crystal	space group	system	measured	theory	result
(0001)-oriented omega-phase zirconium surface	-	-	Zr (α (hcp), P63/mmc): mean surface energy 1.9 J/m²	r2SCAN	surface energy γ 1.94 J/m2
(11-21)-oriented C40 niobium disilicide surface	P6422	-	-	r2SCAN	surface energy γ 2.04 J/m2
chalcopyrite SnMgAs2	-	gap: G0W0, wavelength: 589, thickness: 500	-	r²SCAN+rVV10 with independent particles and G0W0's gap, at long wavelengths	long-wavelength refractive index (IPA) 3.03; Δn(ω→0) in the IPA 0.040
Zn4Ti	Imma	-	-	PBEsol	mean atomic volume 14.3 Å3/atom
InV2C	P63/mmc	-	-	PBEsol	K0 171 GPa
CuTb2KS4	Cmcm	-	-	r2SCAN	theoretical density 4.98 g/cc; decomposition energy ΔEd (compound minus competing phases) -25 meV per atom
Hf3BN2	Immm	point defect Ni_{i}	-	r2SCAN	Ni–host binding energy for a single guest atom -4.16 eV; partial atomic volume of a single added Ni atom 15.2 Å^3; ΔM_tot of the cell on adding one Ni atom 0.00 μ_B
(110)-oriented SnK2Se3 surface	P-1	-	-	r2SCAN	surface energy γ 0.14 J/m2
Li2CoSiO4	Pmn21	-	-	r²SCAN+U	theoretical density 3.38 g/cc; decomposition energy ΔEd (compound minus competing phases) -31 meV per atom
RuSbS	P21/c	-	-	HSE06	calculated energy gap 1.59 eV
K2BeSe2	Ibam	-	-	HSE06	calculated smallest direct gap 3.98 eV
WBe3	R-3m	-	-	r2SCAN	shear elastic modulus 180 GPa; Young's modulus (Y) 415 GPa